First-principles data

* zircon-type ThGeO₄: HSE calculated E_g^dir 6.01 eV, calculated band gap with SOC 5.75 eV, ρ_calc 7.13 g/cm^3, energy above the lowest-energy combination of other phases -33 meV per atom [experiment: density = 7.16 g/cm³ (zircon (β), X-ray density)]
* BaPd₇ClF₁₅ in Pm: r2SCAN0 calculated E_g^dir 4.28 eV, ρ_calc 5.56 g/cm^3, energy above the lowest-energy combination of other phases 58 meV per atom
* BaSrCa₅Bi₂SiO₆ in Amm2: HSE calculated E_g^dir 1.43 eV
* La2Cu2Te3Se in P21: HSE calculated E_g^dir 1.12 eV, calculated band gap with SOC 0.89 eV
* Ca5Mo2Re6O32 in P-1: r²SCAN calculated E_g^dir 3.82 eV
* half-Heusler TiCoSb: r²SCAN calculated E_g^dir 1.93 eV
* Li₃In₃SiTe₄Se₄ in P2: HSE calculated E_g^dir 2.66 eV, calculated band gap with SOC 2.43 eV
* GdY₂In₃O₉ in P6₃cm: r²SCAN calculated E_g^dir 2.68 eV
* Sr₂GaMoO₅N in Cc: HSE calculated E_g^dir 4.29 eV, calculated band gap with SOC 4.13 eV
* CuBe₂GaTe₄ in I4̄: HSE calculated E_g^dir 1.87 eV, calculated band gap with SOC 1.34 eV
* Zn4Ti3Ge3O16 in R32: r²SCAN calculated E_g^dir 3.63 eV
* GaAsO₄ in C2/m: HSE calculated E_g^dir 3.95 eV, calculated band gap with SOC 3.72 eV, ρ_calc 5.07 g/cm^3, energy above the lowest-energy combination of other phases 120 meV per atom [experiment: GaAsO4 (hexagonal, P3121): density = 4.2 g/cm³ (calculated from X-ray cell)]
* Li2PbHgTe4 in I-42m: HSE calculated E_g^dir 0.61 eV
* Li₆TlSn₈Br₂₄ in C2: HSEsol calculated E_g^dir 1.78 eV, calculated band gap with SOC 1.75 eV, ρ_calc 4.24 g/cm^3, energy above the lowest-energy combination of other phases 56 meV per atom
* B₁₃C₄N₁₃ in Cc: HSE calculated E_g^dir 1.82 eV
* Li₂Ba₃H₄OCl₂ in I4/mmm: HSE calculated E_g^dir 3.99 eV